crystal & symmetry & theory & result \\
\hline
triclinic CuFeBr$_3$Cl & P1, #1 & r2SCAN+U+rVV10 & conduction-band effective mass 29.00 m_0 \\
monoclinic NaFeV$_2$O$_7$ & C2, #5 & r2SCAN+U & nearest-neighbour V–O distance 1.69 angstrom; nearest-neighbour Fe–O distance 2.00 angstrom; nearest-neighbour Na–O distance 2.27 angstrom \\
tetragonal V$_3$Ge & P4/mmm, #123 & r²SCAN & interband part of Im ε(ω) at a photon energy of 0.5 eV 47; interband part of Im ε(ω) at a photon energy of 0.75 eV 54; interband part of Im ε(ω) at a photon energy of 1 eV 44; interband part of Im ε(ω) at a photon energy of 1.25 eV 35; interband part of Im ε(ω) at a photon energy of 1.5 eV 31; interband part of Im ε(ω) at a photon energy of 2 eV 31 \\
tetragonal Tl$_4$PbTe$_3$ & I4/mcm, #140 & r2SCAN+rVV10 shifted to the HSE06 gap & calculated absorption threshold measured from the band-gap energy 0.76 eV; direct absorption onset at α = 10 μm⁻¹ 1.41 eV; direct optical absorption coefficient α at λ = 589 nm 59 per μm; theoretical maximum power conversion efficiency of a 0.5 μm thick solar cell from direct absorption 4.9 % \\